Calculated properties

TiRh in P4/mmm, Rh 3d core level, reference: rhodium, in space group 225
functional: r2SCAN
Fermi-referenced E_B: 307.47 eV
binding energy shift ΔE_B: 0.27 eV
initial-state core-level shift: 0.13 eV
relaxation contribution to the binding energy shift: 0.14 eV

ScRh3C in Pm-3m, #221, inner-shell 1s electrons of C atoms, reference: graphite, in space group 194
functional: r2SCAN
Fermi-referenced E_B: 284.59 eV
binding energy shift ΔE_B: 0.19 eV
initial-state core-level shift: 1.46 eV
relaxation contribution to the binding energy shift: -1.28 eV

Bi2Ru2O7 in Fd-3m, Bi 4f core level, reference: bismuth, in space group 166
functional: r2SCAN
Fermi-referenced E_B: 158.07 eV
binding energy shift ΔE_B: 1.07 eV
initial-state core-level shift: 0.60 eV
relaxation contribution to the binding energy shift: 0.47 eV

A15 Mo3Al in Pm-3n, #223, inner-shell 2p electrons of Al atoms, reference: aluminium, in space group 225
functional: r2SCAN
Fermi-referenced E_B: 71.61 eV
binding energy shift ΔE_B: -1.09 eV
initial-state core-level shift: -1.52 eV
relaxation contribution to the binding energy shift: 0.42 eV